{"formula": "tetragonal HfMgCs₂O₄", "sg": "I-4, No. 82", "xc": "r2SCAN, of the electrons alone, at long wavelengths", "RI": 1.745, "birefringence": 0.019}